DFT results

formula  symmetry  case  functional  remark  result
Fe2Ni  I4/mmm  -  DFT-PBEsol  -  volume 11 Å³ per atom
MnAsPO6  P312  -  DFT-PBE  doubtful: it includes the strain energy of another functional's geometry  excess enthalpy over a mechanical mixture of P-31m MnP2O6 and P-31m MnAs2O6 14.34 meV/atom
NiPt2Co  P2/m  neutral point defect V_Pt (site 1 of 2), 32-atom cell, from the pure elements  optB88-vdW  doubtful: it includes the strain energy of another functional's geometry  energy of formation 1.4 eV
ZnCd3Se2Te2  Cm  (0 1 0) surface, 4.4 Å film  rSCAN  -  valence band maximum below the vacuum level 5.9 eV
Ga2InP3  Cmc21  (1 1 0) surface, 7.7 Å film  HSE06@PBE  -  conduction band minimum below the vacuum level 3.4 eV
ZrHfGeSiO8  I-4  -  SevenNet-l3i5 (machine-learned potential)  -  C44 67.64 GPa; Γ-point frequency of the computational cell's topmost phonon branch 808.0 1/cm; excess enthalpy over a mechanical mixture of I-4 Hf2GeSiO8 and I-4 Zr2GeSiO8 0.163 meV/atom; Hill-averaged Poisson ratio 0.328; polycrystalline longitudinal sound velocity 7.061 km/s; polycrystalline shear wave velocity 3.571 km/s
Cs2Rb2Se3S3  Cm  (0 1 0) surface, 15.9 Å film  DFT (LDA)  -  valence band maximum below the vacuum level 4.4 eV
rutile VO2  P42/mnm  (100) surface, 11.5 Å film  DFT (LDA)  -  density of electronic states g(E) within roughly 0.2 eV on either side of the Fermi level 0.532 states/eV per atom; spin polarization P close to the Fermi level 71.49 %; maximum local spin moment 1.218 μ_B